## monoclinic HfO₂ (space group P2₁/c), Y-vacancy pair (Y_Hf–V_O), O site with 3 Hf ligands, mean bond length 2.08 Å, net spin moment 0 μB when the charge is -1 and 1 μB when it is -2
HISS results
remark: the pair isn't bound at some charges; from an extrapolated curve; such barriers missed their lab check, and real ones can be far lower
ΔE_b for e⁻ capture (Marcus), initial charge state -1: 0.11 eV